r²SCAN shifted to the HSE06 gap gives Bi₆NpO₁₂ (space group R3̄) an ordinary index no at 589 nm (E ⊥ c) of 2.39 and a refractive index along the c axis at 589 nm of 2.44.

r²SCAN + spin-orbit coupling predicts that C₂₂H₄₆N₆S₂ (space group P1̄) has a VB spin splitting of 0.00 meV, a valence-band spin-splitting strength αv of 0.00 eV Å, a spin splitting ΔCB of 0.00 meV and a k-linear conduction-band spin-splitting coefficient of 0.00 eV Å.

r2SCAN meta-GGA predicts that BaRhO₂ (space group Cmcm) has a Rh–O nearest-neighbor distance of 2.02 angstrom and a Ba–O nearest-neighbor distance of 2.73 angstrom.

r2SCAN meta-GGA predicts that BaIr₄Sn₆ (space group I4̄2m) (remark: metallic, and in good metals electrons carry most of the heat) has a B/G of 2.41, a longitudinal wave speed cL of 4.18 km s⁻¹, a sound velocity vT (shear mode) of 2.16 km s⁻¹, an average sound speed v_avg of 2.42 km s⁻¹, a Debye temperature of 256 K and a minimum phonon thermal conductivity of 0.60 W/m-K.

r2SCAN meta-GGA gives TaMnRu₂ (space group P4/mmm) a density of states at the Fermi energy of 0.41 per eV per atom.

r2SCAN meta-GGA predicts that La₄AuGe (space group Pnma) has a germanium site moment of -0.05 μB.

r2SCAN meta-GGA predicts that VCoNiZn (space group F4̄3m) has a reflectance at a wavelength of 450 nm of 64 %, a reflectance at a wavelength of 550 nm of 56 %, a reflectance at a wavelength of 633 nm of 59 % and a reflectance at a wavelength of 650 nm of 60 %.

r2SCAN meta-GGA predicts that La3Mg3Ir (space group Fd-3m) has a La 5d partial density of states at the Fermi level per eV per La atom of 1.19, a La 4f partial density of states at the Fermi level per eV per La atom of 0.099 and an Ir 5d partial density of states at the Fermi level per eV per Ir atom of 0.15.

r²SCAN shifted to the HSE06 gap predicts that LuNb₃(PO₄)₆ (space group R3) has a refractive index extrapolated to infinite wavelength of 1.77, an optical dielectric constant of 3.12, an optical constant n at 589 nm of 1.81, a Δn (long-wavelength limit) of 0.013, a Δn at 589 nm of 0.015 and a constringence of 25.

r2SCAN meta-GGA predicts that Fe₂NiRh (space group Pmmm) has a Fe–Ni nearest-neighbor distance of 2.51 angstrom and a Fe–Rh nearest-neighbor distance of 2.58 angstrom.

r2SCAN meta-GGA predicts that HfTiCuAu (space group P4mm) has an electric field gradient Vzz at Hf of 10.6 ×10²¹ V/m², a hafnium electric field gradient (EFG) asymmetry parameter of 0.00, a magnitude of e²qQ/h at the Hf site of 866 MHz, a highest-frequency Hf NQR line of 186 MHz, an electric field gradient Vzz at Ti of 2.36 ×10²¹ V/m² and a titanium electric field gradient (EFG) asymmetry parameter of 0.00.

r²SCAN+rVV10 gives Cs₅U₂S₄AtCl₈ (space group Immm) a mean Cs Bader volume of 38.2 Å3, a mean U Bader volume of 18.3 Å3, a mean S Bader volume of 28.5 Å3, a mean At Bader volume of 64.1 Å3 and a mean Cl Bader volume of 33.2 Å3.

r²SCAN+rVV10 gives Ba₄Sb₄Se₁₁ (space group Pnnm) a mean Ba Bader volume of 27.6 Å3, a mean Sb Bader volume of 24.6 Å3 and a mean Se Bader volume of 33.4 Å3.

r²SCAN+rVV10 predicts that La₂PtSe (space group P6₃/mmc) has a product of resistivity and electron mean free path along the least favourable axis of 258 ×10⁻¹⁶ Ω m².

r2SCAN meta-GGA gives NaZnIn(SO₄)₃ (space group R3c) a mean Na Bader volume of 9.4 Å3, a mean Zn Bader volume of 8.8 Å3, a mean In Bader volume of 11.2 Å3, a mean S Bader volume of 3.5 Å3 and a mean O Bader volume of 16.3 Å3.

r2SCAN meta-GGA predicts that YPtGa (space group Pnma) has an elastic tensor component C44 of 57.7 GPa, an elastic tensor component C55 of 15.3 GPa and an elastic tensor component C66 of 28.6 GPa.

r2SCAN meta-GGA predicts that Mn₃Fe₃Ge₂ (space group P6̄m2) has an interband contribution to ε2 at 0.5 eV of 59, an interband contribution to ε2 at 0.75 eV of 46, an interband contribution to ε2 at 1 eV of 37, an interband contribution to ε2 at 1.25 eV of 30, an interband contribution to ε2 at 1.5 eV of 26 and an interband contribution to ε2 at 2 eV of 23.

r2SCAN meta-GGA gives Pd5Bi (space group Cmme) a mean atomic volume of 16.4 A^3/atom.

r²SCAN+U gives MnFeF₅ (space group C2/c) a net magnetization of 0.00 μ_B/atom.

r²SCAN+rVV10 predicts that PbCeAg₂Cl₈ (space group P2/m) has a [101] hole mass of 0.54 m_0, a hole effective mass along the b axis of 12 m_0 and a m*h (3° off [101̄]) of 26 m_0.

r2SCAN meta-GGA gives Pt₅GaSi (space group P4/mmm) a Pt 5d partial density of states at the Fermi level per eV per Pt atom of 0.48, a Ga 4s partial density of states at the Fermi level per eV per Ga atom of 0.14, a Ga 4p partial density of states at the Fermi level per eV per Ga atom of 0.12 and a Si 3p partial density of states at the Fermi level per eV per Si atom of 0.24.

r²SCAN+rVV10 gives chromium diselenide (space group R3m) an avg. Bader charge (Cr) of 1.13 e and an avg. Bader charge (Se) of -0.57 e.

r2SCAN meta-GGA predicts that KAuSn₃ (space group I4mm) has an Au–Sn nearest-neighbor distance of 2.72 angstrom and a K–Sn nearest-neighbor distance of 3.69 angstrom.

r²SCAN+U gives potassium lead hexanitronickelate(II) (space group Fm3̄) an energy above the convex hull of 112 meV/atom, a density ρ of 3.49 g/cm³ and a ΔHf (incl. SOC) of -0.768 eV/atom.

r²SCAN+rVV10 predicts that CsDyCdSe₃ (space group Cmcm) has an elastic tensor component C11 of 65.3 GPa, an elastic tensor component C12 of 15.7 GPa, an elastic tensor component C13 of 14.3 GPa, an elastic tensor component C22 of 35.6 GPa, an elastic tensor component C23 of 10.6 GPa and an elastic tensor component C33 of 82.0 GPa.

HSE06 hybrid DFT predicts that Fr₂NaGaP₂ (space group Ibam) has a calculated direct gap Eg^dir of 1.80 eV, a calculated energy gap including spin-orbit interaction of 1.75 eV and a calculated lowest direct energy gap with spin–orbit effects of 1.75 eV.

r2SCAN meta-GGA predicts that Ba₆AgIn (space group I4/mmm) has a d(log moment)/d(log volume) of 0.44 and a bulk modulus of 13.1 GPa.

r2SCAN meta-GGA predicts that LaFeC (space group C2/m) has a La 5d partial density of states at the Fermi level per eV per La atom of 0.73, a La 4f partial density of states at the Fermi level per eV per La atom of 0.084, a Fe 3d partial density of states at the Fermi level per eV per Fe atom of 0.62 and a C 2p partial density of states at the Fermi level per eV per C atom of 0.11.

r2SCAN meta-GGA gives Sc₂Zn₂In (space group P4/mbm) a reflectance at a wavelength of 450 nm of 45 %, a reflectance at a wavelength of 550 nm of 54 %, a reflectance at a wavelength of 633 nm of 56 % and a reflectance at a wavelength of 650 nm of 56 %.

r2SCAN meta-GGA gives Y₂RhSi₃ (space group P6/mmm) a reflectance dip wavelength of 390 nm and a reflectance at the local minimum of the reflection spectrum of 41 %.

r2SCAN meta-GGA gives EuGa₂Al₂ (space group I4/mmm) a volume-normalised absorption cross-section of a small spherical particle in water over 400–700 nm of 10 μm²/μm³ and a volume-normalised absorption cross-section of a small spherical particle in water over 700–1350 nm of 5.4 μm²/μm³.

r²SCAN+U gives CoFeRhO4 (space group P4122) a mean Co Bader volume of 11.3 Å3, a mean Fe Bader volume of 7.5 Å3, a mean Rh Bader volume of 11.7 Å3 and a mean O Bader volume of 11.4 Å3.